Ti3Zn2In (P4/mmm); r²SCAN; intensity reflection coefficient at 450 nm 51 %; intensity reflection coefficient at 550 nm 51 %; intensity reflection coefficient at 633 nm 53 %; intensity reflection coefficient at 650 nm 53 %
La2GeTaN5 (Cmc21, #36); r²SCAN; b-axis hole mass m_h,b 0.84 m_0; m_h* (∥ a) 2.6 m_0; hole effective mass along [001] 2.6 m_0